First-principles data

DFT (PBE) gives Sn2ZnCdO6 (space group R3) a V/N of 13 Å3/atom.
PBE+D3(BJ) gives Ga3In3S2Se4 (space group Cm) a V/N of 26 Å3/atom.
mBJ predicts that a Ge dopant on an Al site (Ge_Al) in AlGaAsSb (space group R3m) (substituted fraction x = 1/7) has a theoretical widest band gap in the vicinity of the Fermi level of 0.475 eV and a theoretical energy of the lowest unoccupied state relative to the highest occupied state of 0.000 eV.
PBE+D3 gives the ZnMg2O3(001) surface (space group Immm) (17.9 Å thin film) an ionization potential (IP) of 4.2 eV.